DFT results

Compound, Case, Theory, Remark, Result
amorphous InGaZnO4, "O atom (of a hydroxyl; neighbours Ga at 1.91 Å (which has 5 O), In at 2.27 Å (6 O), In at 2.57 Å (6 O); H at 0.982 Å; 0.98 Å from the defect) at interstitial H (charge +1; as a hydroxyl; nearest metals Ga at 2.4 Å, In at 2.5 Å, In at 2.7 Å, In at 2.9 Å and In at 3.0 Å)", LAK with a full core hole on r2SCAN geometries, such values missed their lab check; a learned potential made the glass, O K-edge absorption onset shift relative to the same atom without the defect 1.99 eV; centre-of-gravity shift of the O K-edge absorption spectrum with respect to the same atom in the defect-free cell 1.16 eV
amorphous In-Ga-Zn oxide (In:Ga:Zn = 2:1:2), "O atom (of a hydroxyl; neighbours Zn at 2.11 Å (which has 4 O), In at 2.28 Å (5 O), In at 2.48 Å (5 O); H at 0.982 Å; 0.98 Å from the defect) at interstitial H (charge +1; as a hydroxyl; nearest metals In at 2.5 Å, Zn at 2.7 Å, In at 2.8 Å, Ga at 2.9 Å and In at 3.1 Å)", LAK with a full core hole on r2SCAN geometries, such values missed their lab check; a learned potential made the glass, O K-edge absorption onset shift relative to the same atom without the defect 1.75 eV; centre-of-gravity shift of the O K-edge absorption spectrum with respect to the same atom in the defect-free cell 0.91 eV
amorphous In-Ga-Zn oxide (In:Ga:Zn = 5:1:3), "O atom (neighbours Zn at 2.08 Å (which has 4 O), In at 2.14 Å (5 O), In at 2.15 Å (5 O), In at 2.28 Å (6 O); 2.69 Å from the defect) at an O vacancy (charge 0; the missing O was bonded to 2 In and 2 Zn; nearest metals In at 1.4 Å, Zn at 1.8 Å, Zn at 2.6 Å, In at 2.6 Å and Zn at 3.1 Å)", r2SCAN with half a core hole, such values missed their lab check; a learned potential made the glass, O K-edge absorption onset shift relative to the same atom without the defect -0.18 eV; centre-of-gravity shift of the O K-edge absorption spectrum with respect to the same atom in the defect-free cell -0.20 eV
amorphous In-Ga oxide (In:Ga = 1:1), O atom (of those within 4 Å) whose 1s level changes most at an O vacancy (charge +2), r2SCAN with half a core hole, such values missed their lab check; a learned potential made the glass; some sites include a lasting rearrangement of the glass, "O K-edge XANES onset energy shift with respect to the same atom in the defect-free host, 16-site average -0.25 eV; defect-induced shift of the O K-edge XAS onset for the same atom (lowest of 16 sites) -1.17 eV; displacement of the oxygen K-edge absorption threshold energy from the same atom's defect-free value, maximum over 16 sites 0.51 eV; O K-edge NEXAFS onset shift scatter (1σ, N = 16 sites) 0.50 eV; site-averaged O K-edge onset shift ΔE_onset for O bonded to 2 In and 1 Ga (4 sites, relative to the same atom in the defect-free cell) -0.49 eV; site-averaged O K-edge onset shift ΔE_onset for O bonded to 1 In and 2 Ga (6 sites, relative to the same atom in the defect-free cell) -0.38 eV"
amorphous In2O3, "O atom (neighbours In at 2.07 Å (which has 4 O), In at 2.11 Å (5 O), In at 2.16 Å (6 O); 2.58 Å from the defect) at an O vacancy (charge 0; the missing O was bonded to 3 In; nearest metals In at 1.7 Å, In at 2.1 Å, In at 2.3 Å, In at 3.3 Å and In at 4.0 Å)", r2SCAN with half a core hole, such values missed their lab check; a learned potential made the glass; the structure isn't a minimum in HSE06; it may ionize in a larger cell, O K-edge absorption onset shift relative to the same atom without the defect -0.22 eV; centre-of-gravity shift of the O K-edge absorption spectrum with respect to the same atom in the defect-free cell -0.31 eV
amorphous In-Zn oxide (In:Zn = 1:1), "O atom (neighbours Zn at 1.91 Å (which has 4 O), Zn at 1.93 Å (3 O), In at 2.19 Å (5 O), In at 2.41 Å (6 O); 3.43 Å from the defect) at an O vacancy (charge +2; the missing O was bonded to 2 In and 1 Zn; nearest metals In at 2.0 Å, In at 2.1 Å, Zn at 2.8 Å, Zn at 3.3 Å and Zn at 3.5 Å)", r2SCAN with half a core hole, such values missed their lab check; a learned potential made the glass, O K-edge absorption onset shift relative to the same atom without the defect 0.18 eV; centre-of-gravity shift of the O K-edge absorption spectrum with respect to the same atom in the defect-free cell 0.26 eV
"amorphous mixed oxide of indium, gallium and zinc in the atomic proportions 10:1:1", "O atom (neighbours In at 2.07 Å (which has 5 O), In at 2.12 Å (5 O), In at 2.16 Å (5 O); 2.6 Å from the defect) at an O vacancy (charge +2; the missing O was bonded to 3 In and 1 Zn; nearest metals Zn at 2.3 Å, In at 2.3 Å, In at 2.4 Å, In at 2.7 Å and Zn at 3.1 Å)", r2SCAN with a full core hole, such values missed their lab check; a learned potential made the glass, O K-edge absorption onset shift relative to the same atom without the defect 0.06 eV; centre-of-gravity shift of the O K-edge absorption spectrum with respect to the same atom in the defect-free cell 0.22 eV
"amorphous mixed oxide of indium, gallium and zinc in the atomic proportions 3:1:1", "O atom (neighbours In at 2.01 Å (which has 5 O), In at 2.08 Å (6 O), In at 2.16 Å (5 O); 2.69 Å from the defect) at an O vacancy (charge +2; the missing O was bonded to 2 In and 2 Zn; nearest metals Zn at 2.2 Å, In at 2.4 Å, In at 2.5 Å, Zn at 2.7 Å and Ga at 3.4 Å)", r2SCAN with half a core hole, such values missed their lab check; a learned potential made the glass, O K-edge absorption onset shift relative to the same atom without the defect -0.34 eV; centre-of-gravity shift of the O K-edge absorption spectrum with respect to the same atom in the defect-free cell -0.08 eV